First-principles data

At the HSE06+D3(BJ) level, Zr3S5Te (P3m1) (at 1.5 GPa) shows a density of states within about 0.2 eV of the Fermi level of 0.163 states/eV per atom.
At the B1WC level, BaYAuTe3 (P21/m) shows a calculated band gap of 1.00 eV.
At the PBEsol level, CaAlYZn (P4mm, tetragonal) (remark: without LO-TO splitting) shows a highest zone-center phonon of 225 cm⁻¹.
At the r2SCAN level, RbO3Cl (R3m, rhombohedral) (fixed CsO3Cl cell) shows a mean distance to the nearest neighbour of 1.832 Å and a mean distance from the Rb site to its 19 nearest neighbours of 3.552 Å.
At the vdW-DF2 level, SrHfNiAs2 (I-4m2, tetragonal) shows a volume of 23.6 Å³ per atom.
At the r²SCAN+rVV10 level, Sc2RuNi (P4/mmm, tetragonal) (P = 20 GPa) shows a volume of 14.1 Å³ per atom.
At the PET-OMAD-S (machine-learned potential) level, Ni2PtAg3Bi6 (R-3, rhombohedral) ((0001)-plane biaxial strain: -1%) shows an energy relative to the unstrained cell of 1.498 meV/atom and a mean in-plane stress, positive in tension of -1.058 GPa.
At the r2SCAN level, Be2Sn2P3As (C2, monoclinic) shows a formation energy of -0.28 eV per atom.